First-principles data

Formula; Case; Theory; Remark; Molecular ΔE_ads (negative for binding) [eV]
pristine W(110); pyridine adsorbed, 1.13 nm² surface unit cell; optB88-vdW//r2SCAN+rVV10; not checked against measurements; -2.62
F-covered TiN(111) with all sites of the next N plane occupied by F; butanethiol adsorbed, 0.93 nm² surface unit cell; optB88-vdW//r2SCAN+rVV10; not checked against measurements; -0.57
pristine Ru(0001); "tetrakis(tert-butoxo)hafnium adsorbed on a full inhibitor layer of (dimethylamino)trimethylsilane (bound by SiMe3(NMe2) → SiC5H14N* + ½ H2; 1.9 per nm²), less one molecule per cell,, 1.57 nm² surface unit cell"; r2SCAN+rVV10; "not checked against measurements; the inhibitors move aside, over an unknown barrier"; -1.24
bare Cu(111); "methoxo(methyl)bis(methylcyclopentadienyl)hafnium adsorbed on a full inhibitor layer of aniline (bound by aniline → C6H6N* + ½ H2; 5.4 per nm²), less one molecule per cell,, 1.48 nm² cell"; rev-vdW-DF2//r2SCAN+rVV10; not checked against measurements; -0.55
methylated amorphous SiO2 (a model of SiOCH), with 2.8 Si-CH3 and 1.4 OH per nm²; 2,2,6,6-tetramethyl-3,5-heptanedione (enol) adsorbed, 1.45 nm² cell; rev-vdW-DF2//r2SCAN+rVV10; "not checked against measurements; one patch of a glass that a learned potential made; the slab may have a lower form"; -1.00
amorphous Si3N4 with 4.3 NH2 and 4.3 NH per nm²; (cyclopentadienyl)tris(dimethylamido)hafnium adsorbed, 1.16 nm² cell; HSE06-D3(BJ)//r2SCAN+rVV10; "not checked against measurements; a lower, reacted state exists; one patch of a glass that a learned potential made; the slab has a lower form"; -1.22
a-HfO2 with an OH site density of 6.7 sites/nm²; "(cyclopentadienyl)tris(dimethylamido)hafnium adsorbed on a full inhibitor layer of 3-hexyne (bound by hexyne + H* → C6H11*; 2.5 per nm²), less one molecule per cell,, 1.19 nm² surface unit cell"; r2SCAN+rVV10; "not checked against measurements; one patch of a glass that a learned potential made"; -1.08
a-Al2O3 with an OH site density of 7.2 sites/nm²; "MoO2Cl2 adsorbed on a full inhibitor layer of 1,2,4-triazole (bound by triazole + OH* → C2H2N3* + H2O; 2.7 per nm²), 1.11 nm² surface unit cell"; rev-vdW-DF2//r2SCAN+rVV10; "not checked against measurements; one patch of a glass that a learned potential made; the slab has a lower form"; -1.14